| Crystal | Symmetry | Functional | Density of states within about 0.2 eV of the Fermi level [states/eV per atom] | Spin polarisation near the Fermi level [%] | Largest spin moment on one atom [μB] |
|---|---|---|---|---|---|
| NiCoAl5 | R3m | AM05 | 0.462 | -9.14 | 0.569 |